{"formula": "amorphous GeS2 network", "case": "one HF molecule, at the top of the barrier in one periodic cell's bottleneck, closest contact 2.02 Å between H of the gas and S of the glass, opening centred 2.37 Å from the nearest atom of the undisturbed structure", "xc": "r2SCAN+rVV10", "remark": "a learned potential made the glass", "ω_harm of the guest (highest mode, fixed host) [cm^-1]": 3420, "2nd highest harmonic frequency of the guest (host atoms fixed) [cm^-1]": 600, "3rd highest harmonic normal-mode frequency of the gas species with the glass network fixed [cm^-1]": 530, "ω_harm of the guest (4th highest mode, fixed host) [cm^-1]": 220, "ω_harm of the guest (5th highest mode, fixed host) [cm^-1]": 110}